As4Se2S3 in C2/c
functional: r²SCAN+rVV10
formation energy: -0.1 eV atom⁻¹

CaGeIn₂ in #123
functional: r2SCAN meta-GGA
formation energy: -0.3 eV atom⁻¹